DFT results

1. AlP (P4<sub>2</sub>/mnm, no. 136): LDA lowest zone-center optical phonon frequency (negative if imaginary) 41.50 cm-1
2. TiCrSe<sub>2</sub> (P-31m, no. 162): PET-OMat-S (machine-learned potential) (remark: doubtful: it relaxed to a cell whose proportions differ from the given one's by over 8%) volume 18.1 Å^3/atom